Simulation summary

Within PBE, Cs₂FI (space group P4/mbm) is found to have an elastic constant C33 of 31.19 GPa and an elastic constant C44 of 3.47 GPa.

Within RPBE, Hf₅TiN₆ (space group P3̄m1) is found to have an elastic constant C33 of 405.7 GPa, an elastic constant C44 of 180.8 GPa and a Poisson's ratio (Hill average) of 0.244.

Within PBE, AuGaTe₂ (space group P3m1) is found to have an elastic constant C33 of 72.20 GPa and an elastic constant C44 of 10.15 GPa.

Within GFN1-xTB (tight binding), TaW₃S₈ (space group P6̄m2) is found to have an elastic constant C33 of 85.85 GPa and an elastic constant C44 of 7.43 GPa.

KAgCu6O4 (space group R-3m) was studied in PBEsol, where its elastic constant C33 equals 72.47 GPa and its elastic constant C44 equals 2.00 GPa.

LaYSi (space group I4/mmm) was studied in PBEsol, where its elastic constant C33 equals 133.4 GPa and its elastic constant C44 equals 9.44 GPa.

Within LDA, PbGeCSi (space group P3m1) is found to have an elastic constant C33 of 230.7 GPa, an elastic constant C44 of 43.43 GPa, a Poisson's ratio (Hill average) of 0.232, a longitudinal speed of sound in a polycrystal of 4.907 km/s, a transverse speed of sound in a polycrystal of 2.900 km/s and an elastic Debye temperature of 360.8 K.

Ba₂Mg (space group I4/mcm) was studied in PBEsol, where its elastic constant C33 equals 25.82 GPa and its elastic constant C44 equals 11.23 GPa.

Within PBEsol, Be₃Mg (space group P6̄m2) is found to have an elastic constant C33 of 211.9 GPa and an elastic constant C44 of 94.09 GPa.

Li₃InGa (space group R3m) was studied in PBE, where its elastic constant C33 equals 83.12 GPa and its elastic constant C44 equals 22.10 GPa.

Zr4CoAu (space group I422) was studied in PBE, where its elastic constant C33 equals 178.2 GPa and its elastic constant C44 equals 23.36 GPa.

Within PBE, Co₃ZnSi₅ (space group P3m1) is found to have an elastic constant C33 of 185.5 GPa and an elastic constant C44 of 50.85 GPa.